Simulation summary

| Compound | Space group | Method | Result |
|---|---|---|---|
| Cs2 S3 V1 | Cmcm | r2SCAN+rVV10 | formation energy -1.41 eV/atom |
| Be1 Ca1 Si1 | I41md | r²SCAN | density 2.28 g/cm³; energy above competing phases 94 meV/atom; cohesive energy 3.84 eV/atom; states at Fermi level 0.33 per eV per atom |
| Cr3 K1 O4 | Pmmm | r2SCAN+U | density 4.20 g/cm³; energy above competing phases 291 meV/atom; states at Fermi level 0.36 per eV per atom |
| Bi3 Ca1 Li5 Yb1 | I4mm | r²SCAN | net magnetic moment 0.00 μB/atom |